Computed values

Q: What does r2SCAN give for tungsten molybdenum silicide (W3MoSi8) (No. 10) (+3% biaxial strain in the (010) plane, other dimensions held)?
A: The density of states within about 0.4 eV of the Fermi energy is 0.119 states/eV per atom, the strain energy per atom is 42.51 meV per atom and the half-trace of the in-plane stress tensor (compression negative) is 15.65 GPa.

Q: What does PBEsol give for tantalum nickel silicide (Ta3Ni2Si) (No. 227) (at 7.5 GPa) (remark: doubtful: the average over energy may be far from the value at the Fermi level itself, and can even change the other way)?
A: The density of states within about 0.4 eV of the Fermi energy is 0.828 states/eV per atom.

Q: What does PBEsol give for europium disilicide (EuSi2) (No. 213)?
A: The density of states within about 0.4 eV of the Fermi energy is 1.678 states/eV per atom, the spin polarisation of the electronic states near the Fermi level is 88.60 % and the largest local spin magnetic moment μ_spin is 6.559 μ_B.

Task: estimate the AM05 result for GeMn2O4 (No. 227) (remark: not the ground state; doubtful).
Answer: density of states within about 0.4 eV of the Fermi energy 0.207 states/eV per atom and spin polarisation of the electronic states near the Fermi level 54.85 %

Task: estimate the LDA result for platinum palladium silicide (PtPdSi2) (No. 31).
Answer: density of states within about 0.4 eV of the Fermi energy 0.252 states/eV per atom and ΔE relative to the P21/m configuration 2.923 meV per atom

Task: estimate the PBEsol result for pentaniobium trisilicide (Nb5Si3) (No. 140) (+1% biaxial strain in the (001) plane).
Answer: density of states within about 0.4 eV of the Fermi energy 0.432 states/eV per atom, strain energy per atom 3.847 meV per atom and half-trace of the in-plane stress tensor (compression negative) 4.045 GPa

Task: estimate the PBEsol result for the Fe-Pt-Co compound Fe2PtCo9 (No. 123).
Answer: density of states within about 0.4 eV of the Fermi energy 1.198 states/eV per atom, spin polarisation of the electronic states near the Fermi level -37.14 % and largest local spin magnetic moment μ_spin 2.449 μ_B

Task: estimate the r²SCAN+SOC result for hafnium tantalum niobium carbide (Hf2Ta3NbC6) (No. 6) (-3% biaxial strain in the (001) plane).
Answer: density of states within about 0.4 eV of the Fermi energy 0.271 states/eV per atom

Q: What does PBE give for calcium copper phosphide (Ca2Cu6P5) (No. 139) (+2% biaxial strain in the (001) plane)?
A: The density of states within about 0.4 eV of the Fermi energy is 0.208 states/eV per atom and the strain energy per atom is 4.803 meV per atom.

Q: What does PBEsol give for niobium tungsten oxide (Nb3WO8) (No. 65) (+2% biaxial strain in the (010) plane)?
A: The density of states within about 0.4 eV of the Fermi energy is 0.475 states/eV per atom, the strain energy per atom is 16.54 meV per atom and the half-trace of the in-plane stress tensor (compression negative) is 11.59 GPa.

Q: What does PBE give for TaAl5 (P6322) (remark: doubtful)?
A: The density of states within about 0.4 eV of the Fermi energy is 0.472 states/eV per atom.

Task: estimate the PBE result for the Mn-Co-Pt compound MnCoPt6 (No. 99).
Answer: density of states within about 0.4 eV of the Fermi energy 1.092 states/eV per atom and largest local spin magnetic moment μ_spin 3.672 μ_B

Q: What does PBE+U give for chromium rhenium molybdenum oxide (CrRe2MoO12) (No. 99)?
A: The density of states within about 0.4 eV of the Fermi energy is 0.240 states/eV per atom.

Task: estimate the revPBE result for HfZrC2 (R-3m).
Answer: density of states within about 0.4 eV of the Fermi energy 0.153 states/eV per atom

Q: What does r2SCAN give for barium antimonide (Ba4Sb3) (No. 220) (on the lattice of Ba4Bi3) (remark: doubtful)?
A: The density of states within about 0.4 eV of the Fermi energy is 0.660 states/eV per atom.

Task: estimate the r²SCAN+rVV10 result for VSe2 (P-3m1) (+2.25% biaxial strain in the (0001) plane).
Answer: density of states within about 0.4 eV of the Fermi energy 0.522 states/eV per atom and largest local spin magnetic moment μ_spin 1.296 μ_B

Q: What does r2SCAN give for Mo4Cr4CN7 (No. 156) (remark: doubtful)?
A: The density of states within about 0.4 eV of the Fermi energy is 0.568 states/eV per atom.

Task: estimate the LDA result for potassium manganese hydride (KMnH3) (No. 221) (no spin) (remark: doubtful).
Answer: density of states within about 0.4 eV of the Fermi energy 1.281 states/eV per atom

Q: What does revTPSS give for IrIn6Si2O8 (No. 225) (-2.4% biaxial strain in the (001) plane) (remark: doubtful)?
A: The density of states within about 0.4 eV of the Fermi energy is 0.141 states/eV per atom.

Q: What does rev-vdW-DF2 give for Mo2Re2SSe7 (No. 156) (at 4 GPa)?
A: The density of states within about 0.4 eV of the Fermi energy is 0.525 states/eV per atom.

Q: What does PBEsol give for titanium oxide (Ti3O) (No. 149) (-2% biaxial strain in the (0001) plane)?
A: The density of states within about 0.4 eV of the Fermi energy is 0.614 states/eV per atom, the strain energy per atom is 11.62 meV per atom and the half-trace of the in-plane stress tensor (compression negative) is -7.252 GPa.

Task: estimate the r2SCAN result for TiMoGe4 (P2/c) (on the lattice of TiMoSi4).
Answer: density of states within about 0.4 eV of the Fermi energy 0.398 states/eV per atom

Q: What does r2SCAN give for Mo6InS8 (R-3) (-0.75% biaxial strain in the (0001) plane) (remark: doubtful)?
A: The density of states within about 0.4 eV of the Fermi energy is 0.459 states/eV per atom.

Task: estimate the WC result for the Fe-Pt-Mn compound Fe2PtMn9 (No. 123).
Answer: density of states within about 0.4 eV of the Fermi energy 1.417 states/eV per atom

Task: estimate the AM05 result for zirconium niobium silicide (ZrNbSi4) (No. 13).
Answer: density of states within about 0.4 eV of the Fermi energy 0.274 states/eV per atom

Task: estimate the vdW-DF-cx result for HfSnS4 (C2/m) (on the lattice of TiSnS4).
Answer: density of states within about 0.4 eV of the Fermi energy 0.106 states/eV per atom

Q: What does PBEsol give for gallium antimonide (GaSb) (No. 63)?
A: The density of states within about 0.4 eV of the Fermi energy is 0.404 states/eV per atom.

Q: What does r²SCAN+D3(BJ) give for GaB5N5P (No. 156)?
A: The density of states within about 0.4 eV of the Fermi energy is 0.129 states/eV per atom.

Task: estimate the PBE result for GeSi14C (No. 156) (+1.6% uniaxial strain along [11-20]).
Answer: density of states within about 0.4 eV of the Fermi energy 0.069 states/eV per atom

Task: estimate the r2SCAN result for hafnium titanium aluminum carbide (Hf3Ti3Al6C10) (No. 164).
Answer: density of states within about 0.4 eV of the Fermi energy 0.108 states/eV per atom

Task: estimate the revPBE result for Ta3VS10 (P4mm) (at 4 GPa).
Answer: density of states within about 0.4 eV of the Fermi energy 0.476 states/eV per atom and spin polarisation of the electronic states near the Fermi level 8.89 %

Task: estimate the PBE+D3 result for Ag4CTe6O (No. 189) (on the lattice of Li4CTe6O).
Answer: density of states within about 0.4 eV of the Fermi energy 0.451 states/eV per atom